crystal & case & method & remark & result \\
\hline
4H-SiC & Si antisite on the C site complexed with a vanadium atom occupying a Si lattice site, 4H polytype, charge +1, on the C site with 4 Si at 1.89 Å and the Si site with 4 C at 1.88 to 1.89 Å, atom: Si with 3 Si at 2.20 Å and 1 V at 2.29 Å, part of the defect & HSE06 ΔSCF on r2SCAN geometries & such values missed their lab check; the frozen core may make Si's shifts 10 to 20% too large & Si 2p XPS chemical shift vs. the mean of all silicon sites in the defect-free crystal -2.36 eV \\
4H-SiC with SiO$_{2}$ films on its polar faces & Si atom (bonded to 4 C at 1.74 to 1.90 Å; 2.8 Å from the defect's centre; 3.7 Å into the 4H-SiC from the interface at the Si face (0001) of 4H-SiC) at a Si vacancy (charge +1; spin moment 1 μB; 5.8 Å into the 4H-SiC from the interface at the Si face (0001) of 4H-SiC) in a stack & HSE06 ΔSCF & atoms' shifts narrowly missed their lab check; one small model of the interface; the mean of any spin-split line; atoms move off their sites; the frozen core made Si's shifts 12% too large in test molecules & Si 2p core-level shift relative to the mean binding energy inside defect-free 4H-SiC -0.28 eV \\
SiO$_{2}$ on polar-face GaN & Si atom (bonded to 3 O at 1.60 to 1.72 Å and 1 N at 1.73 Å; 1.5 Å from the defect's centre; 1.0 Å into the amorphous SiO2 from the interface at the N face (000-1) of GaN) at an O vacancy (charge +2; 1.7 Å into the amorphous SiO2 from the interface at the N face (000-1) of GaN) in a stack & PBEsol ΔSCF on HSE06 geometries & atoms' shifts narrowly missed their lab check; one small model of the interface; atoms move off their sites; the frozen core made Si's shifts 12% too large in test molecules & E$_{B}$(Si 2p, with defect) − E$_{B}$(Si 2p, same atom without defect) 2.03 eV; Si 2p core-level shift in the initial-state approximation, with respect to the same atom in the absence of the defect 2.14 eV; ΔE$_{B}$^final(Si 2p), screening term only, vs. the same atom without the defect -0.11 eV \\
HfO2/SiO2 on Si0.75Ge0.25(001) strained to Si & Si atom (bonded to 3 Si at 2.36 Å and 1 Ge at 2.44 Å; 3.8 Å from the defect's centre; 7.4 Å into the Si0.75Ge0.25 from the Si0.75Ge0.25/SiO2 interface at the channel's upper face) at a Si vacancy (charge -2; 7.3 Å into the Si0.75Ge0.25 from the Si0.75Ge0.25/SiO2 interface at the channel's upper face) in a stack & r2SCAN ΔSCF on HSE06 geometries & atoms' shifts narrowly missed their lab check; one small model of the interface; the alloy is an ordered stand-in; an unsure alignment; the frozen core made Si's shifts 12% too large in test molecules & E$_{B}$(Si 2p, with defect) − E$_{B}$(Si 2p, same atom without defect) -0.79 eV \\
SiO$_{2}$/Si$_{3}$N$_{4}$ interface & Si atom (bonded to 4 N at 1.69 to 1.90 Å; 4.9 Å from the defect's centre; 2.4 Å into the amorphous Si3N4 from the interface) at a Si dangling bond (backed by three N) with Al in place of the Si (charge 0; 1.8 Å into the amorphous Si3N4 from the interface) in a stack & r2SCAN ΔSCF on HSE06 geometries & atoms' shifts narrowly missed their lab check; one small model of the interface; the frozen core made Si's shifts 12% too large in test molecules & E$_{B}$(Si 2p, with defect) − E$_{B}$(Si 2p, same atom without defect) 0.00 eV \\
GaP & Mg$_\text{Ga}$–Si$_\text{Ga}$, charge 0, atom: Si with 4 P at 2.24 to 2.29 Å, part of the defect & HSE06 ΔSCF on r2SCAN geometries & such values missed their lab check; one k-point can split like atoms by about 0.3 eV; the frozen core may make Si's shifts 10 to 20% too large & Si 2p BE shift referenced to the silicon-on-gallium defect with charge +1 -0.34 eV \\
HfO2/SiO2 on Si(001) & Si atom (bonded to 4 O at 1.61 to 1.62 Å; 2.6 Å from the defect's centre; 2.7 Å into the amorphous SiO2 from the Si/SiO2 interface at the channel's lower face) at an O vacancy (charge 0; 2.5 Å into the amorphous SiO2 from the Si/SiO2 interface at the channel's lower face) in a stack & r2SCAN ΔSCF on HSE06 geometries & atoms' shifts narrowly missed their lab check; one small model of the interface; atoms move off their sites; the frozen core made Si's shifts 12% too large in test molecules; includes this model's interface dipole & Si 2p core-level shift relative to the mean binding energy inside defect-free Si 4.05 eV \\
Si3N4 on the polar faces of Al0.25Ga0.75N & Si atom (bonded to 4 N at 1.66 to 1.76 Å; 3.4 Å from the defect's centre; 3.3 Å into the amorphous Si3N4 from the interface at the N face (000-1) of Al0.25Ga0.75N) at an N vacancy (charge -1; 4.0 Å into the amorphous Si3N4 from the interface at the N face (000-1) of Al0.25Ga0.75N) in a stack & HSE06 ΔSCF & atoms' shifts narrowly missed their lab check; one small model of the interface; a bond of the stack has broken; the frozen core made Si's shifts 12% too large in test molecules & E$_{B}$(Si 2p, with defect) − E$_{B}$(Si 2p, same atom without defect) -0.32 eV \\
m-HfO$_{2}$(001)/a-SiO$_{2}$ heterostructure & Si atom (bonded to 1 H at 1.46 Å and 3 O at 1.60 to 1.62 Å; bonded to the added H; 2.7 Å into the amorphous SiO2 from the interface) at interstitial H (charge -1; 4.1 Å into the amorphous SiO2 from the interface) in a stack & r2SCAN ΔSCF on HSE06 geometries & atoms' shifts narrowly missed their lab check; one small model of the interface; the frozen core made Si's shifts 12% too large in test molecules & E$_{B}$(Si 2p, with defect) − E$_{B}$(Si 2p, same atom without defect) -0.71 eV \\
atomistic model 2 of the all-amorphous SiO$_{2}$-on-InGaZnO$_{4}$ stack & Si atom (bonded to 1 F at 1.57 Å and 3 O at 1.59 to 1.61 Å; bonded to the added F; 3.7 Å into the amorphous SiO2 from the interface) at an O vacancy with added 2 F (charge 0; 5.3 Å into the amorphous SiO2 from the interface) in a stack & r2SCAN ΔSCF on HSE06 geometries & atoms' shifts narrowly missed their lab check; one small model of the interface; the frozen core made Si's shifts 12% too large in test molecules & E$_{B}$(Si 2p, with defect) − E$_{B}$(Si 2p, same atom without defect) 0.33 eV \\
SiO2 on Si0.75Ge0.25(110) strained to Si & Si atom (bonded to 1 P at 2.34 Å, 2 Si at 2.35 to 2.36 Å and 1 Ge at 2.45 Å; bonded to the added P; 0.8 Å into the Si0.75Ge0.25 from the interface) at a Si dangling bond (backed by two O and one Si) with P in place of the Si (charge 0; 1.5 Å into the amorphous SiO2 from the interface) in a stack & r2SCAN ΔSCF on HSE06 geometries & atoms' shifts narrowly missed their lab check; one small model of the interface; the frozen core made Si's shifts 12% too large in test molecules & Si 2p XPS chemical shift relative to the average binding energy inside defect-free Si$_{0.75}$Ge$_{0.25}$ -0.12 eV \\
SiO$_{2}$ on (001) silicon & Si atom (bonded to 3 Si at 2.34 to 2.39 Å and 1 P at 2.35 Å; bonded to the added P; 2.4 Å into the Si from the interface) at P on Si's site with added H (charge +2; 2.7 Å into the Si from the interface) in a stack & PBEsol ΔSCF on HSE06 geometries & atoms' shifts narrowly missed their lab check; one small model of the interface; the frozen core made Si's shifts 12% too large in test molecules & E$_{B}$(Si 2p, with defect) − E$_{B}$(Si 2p, same atom without defect) 0.98 eV; Si 2p core-level shift in the initial-state approximation, with respect to the same atom in the absence of the defect 1.13 eV; ΔE$_{B}$^final(Si 2p), screening term only, vs. the same atom without the defect -0.15 eV \\
pseudomorphic Si$_{0.5}$Ge$_{0.5}$/Si(001) & Si atom (bonded to 2 Si at 2.34 to 2.42 Å and 1 Ge at 2.42 Å; 2.0 Å from the defect's centre; 6.4 Å into the Si0.5Ge0.5 from the interface) at a Si vacancy (charge -2; 7.7 Å into the Si0.5Ge0.5 from the interface) in a stack & HSE06 ΔSCF & atoms' shifts narrowly missed their lab check; one small model of the interface; not converged with the cell's size; the frozen core made Si's shifts 12% too large in test molecules & E$_{B}$(Si 2p, with defect) − E$_{B}$(Si 2p, same atom without defect) -0.96 eV \\
SiO$_{2}$/Si$_{0.5}$Ge$_{0.5}$(001) strained to Si & Si atom (bonded to 1 H at 1.47 Å, 2 O at 1.62 to 1.76 Å and 1 Si at 2.31 Å; bonded to the added H; 0.2 Å into the Si0.5Ge0.5 from the interface) at interstitial H (charge +1; 0.4 Å into the amorphous SiO2 from the interface) in a stack & HSE06 ΔSCF & atoms' shifts narrowly missed their lab check; one small model of the interface; the alloy is an ordered stand-in; includes a wider rearrangement of the stack; the frozen core made Si's shifts 12% too large in test molecules & Si 2p XPS chemical shift relative to the average binding energy inside defect-free Si$_{0.5}$Ge$_{0.5}$ 2.76 eV \\
amorphous SiO$_{2}$ with an amorphous Al$_{2}$O$_{3}$ overlayer & Si atom (bonded to 3 O at 1.61 to 1.64 Å and 1 Si at 2.44 Å; 1.4 Å from the defect's centre; 4.3 Å into the amorphous SiO2 from the interface) at an O vacancy (charge 0; 4.8 Å into the amorphous SiO2 from the interface) in a stack & PBEsol ΔSCF on HSE06 geometries & atoms' shifts narrowly missed their lab check; one small model of the interface; the frozen core made Si's shifts 12% too large in test molecules & E$_{B}$(Si 2p, with defect) − E$_{B}$(Si 2p, same atom without defect) -0.56 eV; Si 2p core-level shift in the initial-state approximation, with respect to the same atom in the absence of the defect -0.09 eV; ΔE$_{B}$^final(Si 2p), screening term only, vs. the same atom without the defect -0.47 eV \\